Simulation summary

r2SCAN+rVV10//rev-vdW-DF2 predicts that the reaction Cu(hfac)(cod)* → Cu(cyclo[CCH2CH2CHCHCH2CH2CH])(hfac)* + H* on Al-terminated θ-CuAl2(001) precovered with 3.8 CH3 per nm² (1.83 nm² cell, cod: 1,5-cyclooctadiene, hfac: hexafluoroacetylacetonate) (remark: the same calculation in rev-vdW-DF2 missed its lab check on clean surfaces' barriers; the surface itself rearranges; the search may have missed a lower arrangement of the layer; the barrier may be too low, as DFT didn't follow the whole path) has an apparent activation energy relative to the gas-phase reactant of -2.39 eV.
LAK ΔSCF on r2SCAN geometries gives an O atom (bonded to 4 Hf at 2.02 to 2.56 Å; 3.6 Å from the defect's centre; 3.3 Å into the amorphous HfO2 from the electrode's outer plane) at an O vacancy (3.8 Å into the amorphous HfO2 from the electrode's outer plane) in a stack of amorphous HfO2 sandwiched between Ti3AlC(001) electrodes (remark: atoms' shifts narrowly missed their lab check; one small model of the interface; the stack's own moments are left out; the shift's zero is unsure by a few tenths of an eV) an EB(O 1s) − ⟨EB⟩(O 1s in defect-free amorphous HfO2, 3–5.5 Å from the metal) of -0.15 eV.
BEEF-vdW on rev-vdW-DF2 geometries gives an ordered monolayer of the phosphonic acid C8H19O3P (R-PO(OH)2 → RPO3* + H2, R = octyl) on bare Rh(111) (3.22 molecules per nm², 1 per cell) (remark: not checked against measurements) a reaction energy per molecule relative to the uncoated surface and gas-phase molecules (negative = favorable) of -0.89 eV and a work function Φ of the uncoated substrate of 5.37 eV.
PBEsol predicts that Pd diffusion along the coincidence interface of Ir(111) with Ti-terminated TiN(111) (matched at 16:13 surface cells, rotated by 13.9°, TiN strained by 0.8% and 0.8%) (remark: the same calculation in r2SCAN missed its lab check; an idealized interface; metastable, as the host can rebuild around the defect) has a segregation energy referenced to the solute's lowest-energy site in bulk Ir (negative values favor segregation) of -0.30 eV.
r2SCAN+rVV10 gives the etch step Cl(g) → Cl (on its neighbour Si), with the surface's Ge-Si parted (the first reaction of Cl• near the Ge-Si dimer bond of (*Si)2(*SiCl)GeCl) on Si0.5Ge0.5(100)-(2×1), with one Cl on each dimer atom (near the site: one Si atom starts bonded to Cl at 2.04, Ge at 2.38, Ge at 2.39, Ge at 2.46 Å, 1.22 nm² cell) (remark: this method missed its lab check on barriers; another bond may react more easily; no saddle was found; one random arrangement of the alloy; semilocal DFT tends to lower or remove radicals' barriers; the barrier from the intact adsorbed state is unknown) a barrier height measured from the initial state of the reaction path of 0.00 eV.
r2SCAN on HSE06 geometries gives a K substitutional on Al (K_Al) in aluminum nitride (charge -1, spin 1/2, about Cs symmetry, nucleus: Al with 4 N at 1.86 to 1.89 Å, 1.88 Å from the atom with the most spin, mean of 2 alike) (remark: the isotropic part lacks core polarization) an isotropic ²⁷Al HFCC of -27.0 MHz and a ²⁷Al dipolar hyperfine coupling b (A∥ = a_iso + 2b) of 0.47 MHz.
DD-RSH-CAM predicts that Sr on Hf's site in HfZrO4 [P-1] (an ordered alloy) (remark: a further charge may be stable) has a most positive stable charge state of 1 e and a lowest stable charge state q of -2 e.
r2SCAN on r2SCAN+rVV10 geometries gives the reaction Ge-Ge + H2O → Ge-OH + H-Ge of one molecule with one Ge-Ge bond in non-crystalline GeSe (lowest among the bonds of this kind examined) (remark: the same calculation in r2SCAN+rVV10 missed its lab check on reaction energies; a learned potential made the glass) an energy of reaction from the separated gas molecule and glass, negative when energetically favored of 0.30 eV.
rev-vdW-DF2 predicts that HI adsorbate on D0₂₃-type ZrAl3(110), Al termination (remark: some starts fell apart, so it may be short-lived) has a ΔE_ZPE upon adsorption of -0.01 eV, a q_Bader(ads) of -0.25 e, a work function change upon adsorption at one adsorbate per 1.47 nm² of 0.24 eV and a harmonic ν_max of the adsorbate of 1140 cm-1.
PBEsol gives Ir on Nb's site at the 1/2⟨111⟩ edge dislocation in Nb [Im-3m] (Burgers vector 1/2⟨111⟩, line along ⟨112⟩, glide plane (110), one defect per 8.0 Å of line) a shortest bond length of Ir at the dislocation core of 2.53 angstrom, a Löwdin charge on Ir at the dislocation core of 0.28 e, a distance of the lowest-energy site from the dislocation core centre of 0.9 angstrom and a percentage excess in Voronoi volume at its preferred site in the pristine core of -3.1 %.
DD-r2SCAN gives the Lu-Y pair (Lu_Hf–Y_Hf) in monoclinic hafnia [No. 14] (lowest formation energy configuration for each q) (remark: the pair may not be bound; not checked against measurements) a relaxation volume at charge -2, Fermi level at the top of the valence band of 14.6 Å3, a relaxation volume in charge state -2 with the Fermi level at the conduction band minimum of 12.1 Å3, a change in formation energy per unit tensile biaxial strain in the (001) plane for charge state -2 with the Fermi level at the valence band maximum of -282 meV/% and a first derivative of the defect formation energy with respect to tensile strain, [100] uniaxial stress, q = -2, Fermi level pinned at the top of the valence band of -160 meV/%.
r2SCAN ΔSCF on r2SCAN+rVV10 geometries gives a Cl atom (in Cl3Si; bonded to Si, and to Zn of the surface) of the adsorbed product of the step SiCl3* → SiCl2* + Cl* (earlier: Si2Cl6 dissociates at its bond to SiCl3; SiCl3 = trichlorosilyl) on pristine wurtzite ZnO(10-10) (adsorbate coverage of 0.75 per nm²) (remark: its lab check passed, but had no case like this; the product may have lower forms) a BE(Cl 2p3/2) relative to E_vac of the surface prior to adsorption (single-line experimental calibration) of 204.64 eV.
r²SCAN predicts that an extra He atom in amorphous Ta36Si14N50 (in one cell, at the most stable site, with nearby atoms N 2.28, N 2.34, N 2.46, Ta 2.74, Ta 3.01, Ta 3.28, Ta 3.39 Å away) (remark: a learned potential made the glass) has a wavenumber of the lowest of three localised helium modes in a rigid host of 184 cm-1, a middle of the three He normal-mode frequencies in a rigid host of 315 cm-1 and a highest of the three He vibrational frequencies with host atoms fixed of 544 cm-1.
r2SCAN on r2SCAN+rVV10 geometries predicts that intact adsorbed MoOCl4 on OH-terminated m-ZrO2(-111) (4.5 bridging OH nm⁻²) (adsorbate coverage of 0.75 per nm²) (remark: a bond of the surface opens) has a ΔE_vac relative to the adsorbate-free surface of 1.15 eV.
LAK on r2SCAN geometries predicts that a Zn atom (bonded to 4 O; 3.35 Å from the defect) at interstitial H (charge -1; as a hydroxyl; nearest metals Zn at 2.3 Å, Zn at 2.7 Å, Zn at 2.7 Å, Ga at 2.8 Å and In at 2.8 Å) in amorphous In-Ga-Zn-O (In:Ga:Zn = 1:1:4) (remark: such values missed their lab check; a learned potential made the glass; metals trap two of the electrons, and in HSE06 such forms are almost never as stable as charge +1; includes a lasting rearrangement of the glass) has a ⁶⁷Zn C_Q of 26.2 MHz.
HISS gives interstitial O near the interface of Al2O3 on cation-terminated In0.5Ga0.5As(001) (0.8 Å into the In0.5Ga0.5As from interface 2, the lower cation-terminated (001) face of In0.5Ga0.5As against Al2O3, bonded to 1 As + 1 In at charge 0, bonded to 1 Ga + 2 In at charge -2, Fermi level at the VBM of In0.5Ga0.5As, against O2 molecules) (remark: one site in one model; not checked against measurements) a defect formation energy in charge state 0 of -1.37 eV, a defect formation energy in charge state -1 of 0.77 eV and a defect formation energy in charge state -2 of 0.69 eV.